Crystal & Symmetry & Case & Functional & B_0 [GPa] \\
\hline
CN₂NbZr₂ & I4mm, No. 107 & - & PET-OMAD-S (machine-learned potential) & 247 \\
Li2AuSn & F-43m & at 4 GPa & GGA-PBEsol & 86 \\